We ran the study of a defect (r²SCAN, against HSE06's band edges) on H in an interstitial position in PbMg$_{11}$Te$_{12}$ [P3m1] and found that its E$_{form}$ (mid-gap Fermi level, growth conditions favoring the defect) is 1.23 eV.
We ran the study of a defect (r²SCAN+rVV10, against HSE06's band edges) on N incorporated on the O sublattice in Cs$_{3}$NdO$_{3}$ [C2/m] and found that its E$_{form}$ (mid-gap Fermi level, growth conditions favoring the defect) is 2.66 eV.
We ran the study of a defect (r²SCAN, against HSE06's band edges) on F in an interstitial position in BeGeN$_{2}$ [Pna2$_{1}$] and found that its E$_{form}$ (mid-gap Fermi level, growth conditions favoring the defect) is 5.75 eV and its F_i formation energy (E$_{F}$ at midgap, elemental F reference) is 1.26 eV.
We ran the study of a defect (r²SCAN+rVV10, against HSE06's band edges) on Zn incorporated on the Ga sublattice in GaC$_{2}$H$_{6}$TeI [P1] and found that its E$_{form}$ (mid-gap Fermi level, growth conditions favoring the defect) is 0.35 eV.
We ran the study of a defect (r²SCAN+rVV10, against HSE06's band edges) on B incorporated on the C sublattice in C$_{8}$H [P-3m1] and found that its E$_{form}$ (mid-gap Fermi level, growth conditions favoring the defect) is -0.09 eV.
We ran the study of a defect (r²SCAN, against HSE06's band edges, with one trapped carrier's self-interaction removed) on Li on Be's site in Be2SeS [I-42d] and found that its E$_{form}$ (mid-gap Fermi level, growth conditions favoring the defect) is 0.34 eV.
When interstitial H in tetragonal Cs₂PdI₄ [P4/mmm, #123] is calculated with the study of a defect (r²SCAN+rVV10, against HSE06's band edges), the E$_{form}$ (mid-gap Fermi level, growth conditions favoring the defect) is 1.54 eV.
When interstitial H in hexagonal diamond Si [P63/mmc] is calculated with the study of a defect (r²SCAN, against HSE06's band edges), the E$_{form}$ (mid-gap Fermi level, growth conditions favoring the defect) is 2.26 eV.
When H in an interstitial position in CaCd$_{3}$S$_{4}$ [Pm-3m] is calculated with the study of a defect (r²SCAN, against HSE06's band edges), the E$_{form}$ (mid-gap Fermi level, growth conditions favoring the defect) is 0.81 eV.
We ran the study of a defect (r²SCAN, against HSE06's band edges) on the O vacancy in hafnon (HfSiO$_{4}$) and found that its E$_{form}$ (mid-gap Fermi level, growth conditions favoring the defect) is 1.52 eV.
When In incorporated on the Ge sublattice in Ge$_{7}$As$_{6}$ [C2/m] is calculated with the study of a defect (r²SCAN, against HSE06's band edges), the E$_{form}$ (mid-gap Fermi level, growth conditions favoring the defect) is 0.92 eV.
When H in an interstitial position in Cd$_{3}$Sn$_{2}$TeI$_{4}$Br$_{4}$ [P-3m1] is calculated with the study of a defect (r²SCAN+rVV10, against HSE06's band edges), the E$_{form}$ (mid-gap Fermi level, growth conditions favoring the defect) is 1.17 eV.